Simulation summary

compound  system  functional  remark  result
gaseous MoCp2(OH)2⁺  doublet, cation of: bis(cyclopentadienyl)dihydroxomolybdenum  ωB97X-D3(BJ)  -  q_Hirshfeld(Mo) 0.74 e; least positive Hirshfeld charge on one cyclopentadienyl ligand 0.32 e; most positive Hirshfeld charge on one cyclopentadienyl ligand 0.33 e; Hirshfeld charge per hydroxo ligand -0.20 e; spin population (Hirshfeld) of the molybdenum atom 0.77; lowest Hirshfeld spin population on one cyclopentadienyl ligand 0.02
gaseous MoCpMe⁻  doublet, anion of: (cyclopentadienyl)(methyl)molybdenum  ωB97X-D3(BJ)  -  q_Hirshfeld(Mo) 0.09 e; q_Hirshfeld(Cp) -0.67 e; Hirshfeld charge of the methyl ligand -0.42 e; spin population (Hirshfeld) of the molybdenum atom 0.87; sum of Hirshfeld atomic spin populations over the Cp ligand 0.13; Hirshfeld spin population on the methyl ligand 0.00
gaseous MoCl2Br2⁺  doublet, cation of: dibromodichloromolybdenum  ωB97X-D3(BJ)  -  q_Hirshfeld(Mo) 0.69 e; Hirshfeld charge per Cl atom 0.04 e; Hirshfeld charge per Br atom 0.11 e; spin population (Hirshfeld) of the molybdenum atom 0.74; Hirshfeld Nα − Nβ for each Cl atom 0.05; Hirshfeld Nα − Nβ for each Br atom 0.08
gaseous MoO2ClI⁺  doublet, cation of: chloroiododioxomolybdenum  ωB97X-D3(BJ)  -  q_Hirshfeld(Mo) 0.92 e; Hirshfeld charge per O atom -0.22 e; q_Hirshfeld(Cl) -0.03 e; q_Hirshfeld(I) 0.55 e; spin population (Hirshfeld) of the molybdenum atom -0.01; Hirshfeld Nα − Nβ for each O atom 0.04
gaseous Mo(CO)6  name: hexacarbonylmolybdenum  ωB97X-D3(BJ)  -  q_Hirshfeld(Mo) 0.18 e; net charge on each carbonyl ligand from Hirshfeld population analysis -0.03 e
gaseous MoOF3  name: trifluorooxomolybdenum  ωB97X-D3(BJ)  -  q_Hirshfeld(Mo) 1.05 e; q_Hirshfeld(O) -0.30 e; Hirshfeld q_min(F) -0.25 e; most positive Hirshfeld charge on a single F atom -0.24 e; spin population (Hirshfeld) of the molybdenum atom 0.81; spin population (Hirshfeld) of the oxygen atom -0.01
gaseous MoCl2(PMe3)⁺  quartet, cation of: dichloro(trimethylphosphine)molybdenum  ωB97X-D3(BJ)  -  q_Hirshfeld(Mo) 0.65 e; Hirshfeld charge per Cl atom -0.12 e; Hirshfeld charge on the trimethylphosphine ligand 0.59 e; spin population (Hirshfeld) of the molybdenum atom 2.61; Hirshfeld Nα − Nβ for each Cl atom 0.15; spin population on PMe₃ (Hirshfeld) 0.10
gaseous MoO(OMe)⁻  triplet, anion of: methoxooxomolybdenum  ωB97X-D3(BJ)  -  q_Hirshfeld(Mo) -0.10 e; net Hirshfeld charge on the single-atom oxygen ligand of the central molybdenum -0.52 e; sum of Hirshfeld atomic charges over the OCH3 ligand -0.38 e; spin population (Hirshfeld) of the molybdenum atom 2.02; unpaired spin population on the terminal O of the central Mo from Hirshfeld analysis -0.04; Hirshfeld ρ_spin(OCH₃) 0.02
gaseous Mo(CO)2(N2)⁻  doublet, anion of: dicarbonyl(dinitrogen)molybdenum  ωB97X-D3(BJ)  -  q_Hirshfeld(Mo) -0.13 e; net charge on each carbonyl ligand from Hirshfeld population analysis -0.34 e; Hirshfeld charge on the dinitrogen ligand -0.19 e; spin population (Hirshfeld) of the molybdenum atom 0.95; Hirshfeld spin population per carbonyl ligand 0.02; Hirshfeld spin population on the dinitrogen ligand 0.02
gaseous MoCp(NO)⁺  doublet, cation of: (cyclopentadienyl)(nitrosyl)molybdenum  ωB97X-D3(BJ)  -  q_Hirshfeld(Mo) 0.75 e; q_Hirshfeld(Cp) 0.32 e; Hirshfeld charge on the nitrosyl ligand -0.07 e; spin population (Hirshfeld) of the molybdenum atom 1.58; sum of Hirshfeld atomic spin populations over the Cp ligand 0.12; Hirshfeld spin population on the nitrosyl ligand -0.70
gaseous MoSCl4⁻  doublet, anion of: tetrachlorosulfidomolybdenum  ωB97X-D3(BJ)  -  q_Hirshfeld(Mo) 0.50 e; q_Hirshfeld(S) -0.22 e; Hirshfeld charge per Cl atom -0.32 e; spin population (Hirshfeld) of the molybdenum atom 0.90; spin population (Hirshfeld) of the sulfur atom -0.10; Hirshfeld Nα − Nβ for each Cl atom 0.05
gaseous MoO  name: molybdenum monoxide  ωB97X-D3(BJ)  -  q_Hirshfeld(Mo) 0.39 e; q_Hirshfeld(O) -0.39 e; spin population (Hirshfeld) of the molybdenum atom 3.92; spin population (Hirshfeld) of the oxygen atom 0.07
gaseous Mo(NtBu)(NH2)2  name: diamido(tert-butylimido)molybdenum  ωB97X-D3(BJ)  a ground state's spin is unsure  q_Hirshfeld(Mo) 0.46 e; total Hirshfeld charge of the NC(CH₃)₃ imido fragment -0.18 e; Hirshfeld partial charge of each amido group -0.14 e
gaseous MoCl(NMe2)⁺  quartet, cation of: chloro(dimethylamido)molybdenum  ωB97X-D3(BJ)  -  q_Hirshfeld(Mo) 0.79 e; q_Hirshfeld(Cl) -0.11 e; sum of Hirshfeld atomic charges in the dimethylamido ligand 0.32 e; spin population (Hirshfeld) of the molybdenum atom 2.91; spin population (Hirshfeld) of the chlorine atom 0.13; Hirshfeld ρ_spin(NMe₂) -0.03
gaseous MoO(OMe)⁺  triplet, cation of: methoxooxomolybdenum  ωB97X-D3(BJ)  -  q_Hirshfeld(Mo) 1.21 e; net Hirshfeld charge on the single-atom oxygen ligand of the central molybdenum -0.23 e; sum of Hirshfeld atomic charges over the OCH3 ligand 0.02 e; spin population (Hirshfeld) of the molybdenum atom 1.92; unpaired spin population on the terminal O of the central Mo from Hirshfeld analysis -0.03; Hirshfeld ρ_spin(OCH₃) 0.11
gaseous MoCl(OH)  name: chloro(hydroxo)molybdenum  ωB97X-D3(BJ)  -  q_Hirshfeld(Mo) 0.50 e; q_Hirshfeld(Cl) -0.29 e; charge on the hydroxy group from Hirshfeld population analysis -0.22 e; spin population (Hirshfeld) of the molybdenum atom 3.76; spin population (Hirshfeld) of the chlorine atom 0.13; sum of Hirshfeld spin populations on O and H of the hydroxo ligand 0.11